Calculated properties

hexagonal InGaSe2 [P63mc]
functional: PET-OMat-S+D3(BJ) (machine-learned potential)
wavenumber of the lowest-lying optical phonon at the Brillouin zone centre (negative if imaginary): 18.19 1/cm

(001) tetragonal MnAu2 surface [I4/mmm], 17.4 Å film
functional: DFT (PBEsol)
specific surface energy: 1.6 J/m2

(11-20) rhombohedral In4GaAs2Sb3 surface [R3m], 6.7 Å film
functional: DFT (PBEsol)
VBM depth below vacuum: 4.7 eV

(111) L12 YIn3 surface, 5.3 Å film
functional: r2SCAN+rVV10
remark: doubtful: it includes the strain energy of another functional's geometry
specific surface energy: 1.0 J/m2

(10-10) trigonal SnGe3 surface [P-3m1], 14.4 Å film, hydrogen-capped
functional: DFT (r2SCAN)
VBM depth below vacuum: 4.3 eV

(110) chalcopyrite MgSiP2 surface, 8.1 Å film
functional: HSE06@PBE
VBM depth below vacuum: 5.9 eV

trigonal Zr2CN [P-3m1], Cl_C (site 2 of 2), 1 in 9
functional: DFT (PBE)
lattice parameter a: 3.319 Å
c lattice constant: 16.21 Å
mean dopant-site bond length (CN = 6): 2.568 Å
change in cell volume per atom: 2.098 %

tetragonal AlTaO4 [I41md]
functional: DFT (PBE)
lattice parameter a: 6.534 Å
c lattice constant: 5.960 Å
calculated density: 7.098 g/cm^3
average nearest-neighbor distance: 1.919 Å
minimum nearest-neighbour distance: 1.901 Å
observed: AlTaO4 (alumotantite, Pbcn): density = 7.47 g/cm³

Sn2CSi9 [P3]
functional: GFN1-xTB (tight binding)
Debye temperature from elastic constants: 437.0 K

monoclinic AlNbTe4 [P2/m], isolated sheet, 1 layer
functional: SCAN
vacuum work function: 5.0 eV

LuAu2In [Fm-3m], (110) surface, 7.4 Å film
functional: DFT (PBEsol)
remark: doubtful: it includes the strain energy of another functional's geometry
specific surface energy: 1.3 J/m2

HfTi3S4O4 [Cmmm]
functional: DFT (PBEsol)
remark: doubtful: it includes the strain energy of another functional's geometry
E_f: -2.1 eV atom⁻¹

cubic Gd2O3 [Ia-3], N_O, 1 in 24
functional: r2SCAN+D4
remark: doubtful: it includes the strain energy of another functional's geometry
ΔE_sub: 5.7 eV

Rh3Si2 [P-3m1], (0001) surface, 20.2 Å film
functional: DFT (PBEsol)
average nearest-neighbor distance: 2.399 Å
extent of the slab's atomic coordinates along the surface normal: 18.25 Å
minimum nearest-neighbour distance: 2.349 Å

trigonal Mg5ZnO6 [P31m]
functional: MACE-MPA-0+D3(BJ) (machine-learned potential)
E_f: -2.6 eV atom⁻¹

wurtzite BN, O_N, 1 in 18
functional: RPBE
remark: doubtful: it includes the strain energy of another functional's geometry
ΔE_sub: 3.1 eV